Calculated properties

1. Se$_{2}$S in C2, monoclinic: r2SCAN+rVV10 and r2SCAN most intense Raman peak 331 cm-1, area percentage of the strongest Raman peak 29, absolute Raman efficiency of the dominant peak 7900 ×10⁻⁹ per cm per sr, total Raman scattering efficiency 27000 ×10⁻⁹ per cm per sr, mean optical dielectric constant 8.18
2. Ru in P6$_{3}$/mmc, hexagonal: r²SCAN vibrational free energy at 50 K 32 meV atom⁻¹, vibrational free energy at 100 K 30 meV atom⁻¹, vibrational free energy at 200 K 14 meV atom⁻¹, vibrational free energy at 298 K -13 meV atom⁻¹, vibrational free energy at 600 K -139 meV atom⁻¹, vibrational free energy at 1000 K -364 meV atom⁻¹
3. BeCdS$_{2}$ in Pmc2$_{1}$, orthorhombic, n-type carriers: HSE06 + SOC Seebeck coefficient at room temperature and a carrier concentration of 1e+18 cm⁻³ -321 μV/K, Seebeck coefficient at room temperature and a carrier concentration of 1e+19 cm⁻³ -142 μV/K, Seebeck coefficient at room temperature and a carrier concentration of 1e+20 cm⁻³ -38 μV/K
4. ordered Hg$_{0.5}$Zn$_{0.5}$Se in P$\bar{4}$m2, tetragonal: r2SCAN+rVV10 and r2SCAN 11 component of the elastic stiffness tensor in Voigt notation 91.5 GPa, 12 component of the elastic stiffness tensor in Voigt notation 35.1 GPa, 13 component of the elastic stiffness tensor in Voigt notation 53.2 GPa, 33 component of the elastic stiffness tensor in Voigt notation 77.8 GPa, 44 component of the elastic stiffness tensor in Voigt notation 25.1 GPa, 66 component of the elastic stiffness tensor in Voigt notation 11.2 GPa
5. Aurivillius-phase Ta$_{2}$Bi$_{2}$SrO$_{9}$ in Cmc2$_{1}$, orthorhombic: r²SCAN (remark: signs depend on the cell's orientation) piezoelectric coefficient d$_{15}$ -1.0 pC/N, piezoelectric coefficient d$_{24}$ 48.1 pC/N, piezoelectric coefficient d$_{31}$ 5.3 pC/N, piezoelectric coefficient d$_{32}$ 4.1 pC/N, piezoelectric coefficient d$_{33}$ 17.7 pC/N
6. SrCuSF in P4/nmm: r²SCAN relative change in cell parameter a (%) for a relative volume change of 1% 0.30, percent change in lattice parameter c per 1% change in volume 0.40
7. Sr3BiP in Pnma, at 600 K: r2SCAN+rVV10 third-order anharmonic force in classically sampled thermal configurations as a percent of the harmonic force 28, four-phonon scattering as a percentage of all scattering of heat-carrying phonons 21, percent of lattice heat conduction due to interband phonon tunneling 32
8. MoO$_{3}$ in Pc, monoclinic: r2SCAN+rVV10 and r2SCAN peak electromechanical coupling k² of the shear thickness mode 80.3 %, largest effective transverse piezoelectric coefficient of a clamped film 5.43 C m⁻², maximum energy harvesting figure of merit 77.4 GPa
9. InFeTeO$_{6}$ in P4$_{2}$nm, tetragonal, at T = 600 K: r2SCAN+U a-axis κ$_{ph}$ within one 100 nm crystallite 5.0 W/m-K, grain-interior phonon thermal conductivity parallel to b at 100 nm grain size 5.0 W/m-K, grain-interior phonon thermal conductivity parallel to c at 100 nm grain size 4.3 W/m-K
10. Zn$_{3}$Cs$_{2}$S$_{4}$ in Ibam, orthorhombic: r2SCAN+rVV10 theoretical bandgap 3.49 eV
11. ordered Bi$_{2}$Te$_{2.5}$Se$_{0.5}$ in C2/m, monoclinic, holes: r2SCAN + SOC (remark: The undoped crystal's own electrons and holes change the coefficient by 10 μV/K or more up to 10²¹ per cm³ at 300 K, up to 10²¹ at 600 K and up to 10²¹ at 900 K, and the second set's often at heavier doping and lower temperature too. Those values, of which some even have their sign reversed, hang on the overlap, and on giving electrons and holes the same relaxation time. r2SCAN can close a real gap. HSE06 gives these bands no gap) Seebeck coefficient at 900 K and a carrier concentration of 1e+18 cm⁻³ -48 μV/K, Seebeck coefficient at 900 K and a carrier concentration of 1e+19 cm⁻³ -47 μV/K, Seebeck coefficient at 900 K and a carrier concentration of 1e+20 cm⁻³ -43 μV/K, Seebeck coefficient at 900 K and a carrier concentration of 1e+21 cm⁻³ 1 μV/K
12. AuCuS$_{4}$ in P2/c, monoclinic, at T = 300 K: r²SCAN a-axis lattice thermal conductivity 7.9 W/m-K, b-axis lattice thermal conductivity 4.5 W/m-K, κ$_{ph}$ ∥ c 8.2 W/m-K
13. BiCa$_{3}$O$_{3}$Cl$_{3}$ in Pnma, orthorhombic, at T = 300 K: r²SCAN frequency at which the normalised accumulated lattice thermal conductivity reaches 50% 58 cm-1, frequency at which the normalised accumulated lattice thermal conductivity reaches 90% 375 cm-1
14. vysotskite (PdS) in P42/m, holes: r2SCAN + SOC (remark: The undoped crystal's own electrons and holes change the coefficient by 10 μV/K or more up to 10¹⁹ per cm³ at 300 K, up to 10²⁰ at 600 K and up to 10²¹ at 900 K, and the second set's often at heavier doping and lower temperature too. Those values, of which some even have their sign reversed, hang on the gap, and on giving electrons and holes the same relaxation time. r2SCAN usually makes a gap too narrow. HSE06 gives these bands a gap of 0.87 eV) Seebeck coefficient at room temperature and a carrier concentration of 1e+18 cm⁻³ -39 μV/K, Seebeck coefficient at room temperature and a carrier concentration of 1e+19 cm⁻³ 417 μV/K, Seebeck coefficient at room temperature and a carrier concentration of 1e+20 cm⁻³ 304 μV/K, Seebeck coefficient at room temperature and a carrier concentration of 1e+21 cm⁻³ 133 μV/K
15. AgP2 in P21/c: r²SCAN centre of the most intense infrared absorption band 434 cm-1, infrared intensity I$_{IR}$ of the strongest IR-active phonon 35.7 km/mol, total IR intensity 133 km/mol, frequency of the highest polar LO mode 452 cm-1
16. BaB$_{2}$O$_{4}$ in R$\bar{3}$c, rhombohedral, n-type carriers: r2SCAN + SOC Seebeck coefficient at 600 K and a carrier concentration of 1e+18 cm⁻³ -522 μV/K, Seebeck coefficient at 600 K and a carrier concentration of 1e+19 cm⁻³ -326 μV/K, Seebeck coefficient at 600 K and a carrier concentration of 1e+20 cm⁻³ -145 μV/K